DFT results

When tetragonal YbSb2O4Br in P4/mmm is calculated with HSE06 hybrid DFT, the density of states within about 0.4 eV of the Fermi level is 0.220 states/eV per atom.
We ran vdW-DF3-opt2 on P substituting for N (site 1 of 4) in HfNbCN in P4mm (12.5% P) and found that its density of states within about 0.4 eV of the Fermi level is 0.349 states/eV per atom.
We ran DFT-LDA on a (001) slab of B1 yttrium monoselenide (8.5 Å film) and found that its density of states within about 0.2 eV of the Fermi level is 0.426 states/eV per atom.
When the K_Zr defect (6-fold site) in hexagonal zirconium monoxide (1 in 18) is calculated with r2SCAN meta-GGA, the density of states within about 0.4 eV of the Fermi level is 0.243 states/eV per atom.